DFT-PBEsol predicts that the band of the skeletal bend at C bonded to O and Ru (mixed with the skeletal bend at Ru bonded to seven C and O; antisymmetric Ru-C stretch of C bonded to O and Ru; the 2nd highest in wavenumber of 3 such; one mode per cell) at the reacting site before the step O-Ru(C5H5)(CO)2* + H2O → O-Ru(OH)(CO)2* + CpH (earlier: RuCpEt(CO)2 binds at O-H and loses Et as C2H6) on hydroxylated (101) face of α-cristobalite SiO₂ with 4.9 OH nm⁻² present as single silanols (cell area 1.6 nm²) (remark: such values missed their lab check in r2SCAN+rVV10) has a band position (harmonic approximation) of 532 1/cm.
PBEsol at r2SCAN's lattice predicts that the Sn_{Ga}-Fᵢ associate in α-gallium nitride (charge +1, C1 symmetry, local vibrational mode: the 2nd highest of 3, in a phonon gap) (remark: its lab check passed, but had no case like this) has a harmonic wavenumber ν̃ of 448 1/cm.
DFT-PBEsol predicts that the band of the Si-N stretch of NH2 bonded to Hf and Si (one mode per cell) at the reacting site after the step N-H* + HfCl4 → N-HfCl3* + HCl on a-Si₃N₄ surface (4.3 NH₂ nm⁻², 4.3 NH nm⁻²) (cell area 1.2 nm²) (remark: such values missed their lab check in r2SCAN+rVV10; one small patch, and a learned potential made the glass; the product may have lower forms) has a band position (harmonic approximation) of 746 1/cm.
r2SCAN+rVV10 gives the band of the in-plane vibration of H bonded to three Mo (mixed with the up-and-down vibration of H bonded to three Mo; the higher in wavenumber of 2 such; one mode per cell) at the reacting site before the step OMe* + H* → MeOH (earlier: MeOH dissociates at a bond to H) on Mo(110) with no preadsorbed species (cell area 1.1 nm²) (remark: such values missed their lab check in r2SCAN+rVV10) a band position (harmonic approximation) of 843 1/cm and a harmonic vibrational frequency upon H-to-D isotopic substitution of 598 1/cm.
PBEsol at r2SCAN's lattice gives the Sc_{Hf}-Si_{Hf} associate in polar orthorhombic hafnium oxide (Pca2₁) (charge -2, C1 symmetry, local vibrational mode: the only one, mainly a stretch of O-Si) (remark: its lab check passed, but had no case like this; may lie within the host's longitudinal optical band) a harmonic wavenumber ν̃ of 779 1/cm.
rev-vdW-DF2 predicts that the band of the Ir-H stretch of IrH bonded to 9 Ir (one mode per cell) at the reacting site before the step Cl* + H* → HCl (earlier: HCl dissociates at a bond to H) on Ir(111) with no preadsorbed species (cell area 1.0 nm²) (remark: such values missed their lab check in r2SCAN+rVV10) has a band position (harmonic approximation) of 2129 1/cm.
rev-vdW-DF2 gives the band of the symmetric Ta-C stretch of CH bonded to two C and two Ta (the lower in wavenumber of 2 such; 2 modes per cell) at the reacting site after the step RuCp2 → Ru(C5H5)* + C5H5* on bare Ta(110) (1.2 nm² cell) (remark: such values missed their lab check in r2SCAN+rVV10; the product may have lower forms) a harmonic vibrational frequency (intensity-weighted average) of 317 1/cm.
r2SCAN+rVV10 gives the band of the W-C stretch of C bonded to O and W (mixed with the skeletal bend at C bonded to O and Ru; 2 modes per cell) at the reacting site after the step W(CO)5* → W(CO)4* + CO* (earlier: W(CO)6 dissociates at its bond to CO) on Ru(0001) with no preadsorbed species (cell area 1.0 nm²) (remark: such values missed their lab check in r2SCAN+rVV10; the product may have lower forms) a harmonic vibrational frequency (intensity-weighted average) of 427 1/cm.
RPBE at r2SCAN's lattice predicts that the V_{Sn}-Hᵢ associate in α-tin monoxide (P4/nmm) (charge -1, C1 but nearly Cs symmetry, local vibrational mode: the highest of 3, mainly a stretch of O-H) has a harmonic wavenumber ν̃ of 3571 1/cm.
rev-vdW-DF2 gives the band of the antisymmetric Ga-F stretch of F bonded to two Ga (4 modes per cell) on fluorinated β-Ga2O3(010), with 2.9 terminal F and 8.7 bridging F per nm² (cell area 1.4 nm²) (remark: such values missed their lab check in r2SCAN+rVV10) a harmonic vibrational frequency (intensity-weighted average) of 519 1/cm.
DFT-PBEsol gives the band of the antisymmetric N-C stretch of CH3 bonded to N (3 modes per cell) at the reacting site after the step Ge-H* + Hf(NMe2)4 → Ge-Hf(NMe2)3* + HNMe2 on Ge(111) with a full monolayer of H in on-top sites (cell area 1.2 nm²) (remark: the product may have lower forms) a harmonic vibrational frequency (intensity-weighted average) of 1171 1/cm.
rev-vdW-DF2 predicts that the band of the symmetric Si-Cl stretch of Cl bonded to Si (mixed with the Ge-Si stretch of Si bonded to three Cl and Ge; the higher in wavenumber of 2 such; one mode per cell) at the reacting site after the step SiHCl3(g) → SiCl3* + H* (at the two atoms of one dimer (bare Si and bare Ge)) on clean Si(001)-2×1 (2.4 nm² cell) (remark: the product may have lower forms) has a band position (harmonic approximation) of 489 1/cm.
PBEsol at r2SCAN's lattice gives Al on Y's site next to N on O's site in cubic Y2O3 (Ia-3) (charge +4, C1 symmetry, local vibrational mode: the 2nd highest of 6, an asymmetric O-N-O stretch) (remark: its lab check passed, but had no case like this) a harmonic wavenumber ν̃ of 955 1/cm.
r2SCAN+rVV10 predicts that the band of the O-H stretch of OH bonded to two Zn (one mode per cell) at the reacting site before the step O-H* + AlMe3 → O-AlMe2* + CH4 on a-InGaZnO₄ terminated by OH at an areal density of 6.9 nm⁻² (cell area 1.2 nm²) (remark: such values missed their lab check in r2SCAN+rVV10; one small patch, and a learned potential made the glass) has a band position (harmonic approximation) of 3762 1/cm, an anharmonic frequency (Morse estimate) of 3573 1/cm and a harmonic vibrational frequency upon H-to-D isotopic substitution of 2739 1/cm.
rev-vdW-DF2 gives the band of the O-H stretch of hydrogen-bonded OH bonded to two Al (the 2nd highest in wavenumber of 4 such; one mode per cell) at the reacting site after the step O-H* + (O)2HfCl2* → (O)3HfCl* + HCl (earlier: HfCl4 binds at O-H and loses Cl as HCl, then the grafted group loses Cl as HCl to another O-H) on α-Al₂O₃(0001) (hydroxylated, bridging OH: 15.3 nm⁻²) (cell area 1.4 nm²) (remark: such values missed their lab check in r2SCAN+rVV10; the product may have lower forms) a band position (harmonic approximation) of 3623 1/cm.
PBEsol at r2SCAN's lattice gives the B_{Mg}-Ga_{Mg} associate in rock-salt magnesium oxide (charge +2, Cs symmetry, local vibrational mode: the highest of 4) (remark: its lab check passed, but had no case like this) a harmonic wavenumber ν̃ of 1139 1/cm.
PBEsol at r2SCAN's lattice gives the V_{As}-Hᵢ associate in B3 aluminum arsenide (charge 0, C2v symmetry, local vibrational mode: the 2nd highest of 7, a bend or wag of H across its bonds to Al and Al) (remark: the cell may be too small; may depend on the cell's size and k-points) a harmonic wavenumber ν̃ of 651 1/cm.
r2SCAN+rVV10 predicts that the band of the rock of CH3 bonded to two Rh (the lower in wavenumber of 2 such; one mode per cell) at the reacting site before the step Me* + H* → CH4 (earlier: CH4 dissociates at a bond to H) on Rh(111) with no preadsorbed species (cell area 1.0 nm²) (remark: such values missed their lab check in r2SCAN+rVV10) has a band position (harmonic approximation) of 621 1/cm and a harmonic vibrational frequency upon H-to-D isotopic substitution of 457 1/cm.
HSE06 at r2SCAN's lattice gives Be on Si's site next to interstitial O in 4H-SiC (P63mc) (4H polytype, charge 0, Cs symmetry, local vibrational mode: the 2nd highest of 2) (remark: may lie within the host's longitudinal optical band) a vibrational wavenumber in the harmonic approximation using a cell with 96 sites and a single k point of 1014 1/cm.
DFT (r2SCAN) gives the Be_{In}-P_{In} associate in zinc-blende indium phosphide (charge +1, Cs symmetry, local vibrational mode: the 8th highest of 14 found about its light atoms, mostly of atoms other than the defect's Be and P, in a phonon gap) (remark: its lab check passed, but had no case like this; further local modes may be missing; the cell may be too small) a harmonic wavenumber ν̃ of 258 1/cm.
HSE06 at r2SCAN's lattice predicts that Zn on Ga's site next to interstitial H in zinc-blende GaSb (F-43m) (charge 0, C3v symmetry, local vibrational mode: the highest of 2, mainly a stretch of Sb-H) (remark: rough, as the stretch pulls hard on its neighbours) has a vibrational wavenumber in the harmonic approximation using a cell with 64 sites and a single k point of 1924 1/cm.
PBEsol at r2SCAN's lattice gives the Fᵢ-Oᵢ associate in zinc-blende SiGe (F4̄3m) (an ordered alloy, charge +1, Cs symmetry, local vibrational mode: the highest of 5, mainly a stretch of Si-O) a vibrational wavenumber in the harmonic approximation using a cell with 64 sites and a single k point of 918 1/cm.
PBEsol at r2SCAN's lattice gives the N_{O}-Y_{Zr} associate in HZO (HfZrO₄) (Pc) (polar orthorhombic phase, Hf and Zr in alternate (001) planes, charge +3, at a 3-fold site of O, C1 symmetry, local vibrational mode: the highest of 2, mainly a stretch of O-N) (remark: its lab check passed, but had no case like this) a harmonic wavenumber ν̃ of 1110 1/cm.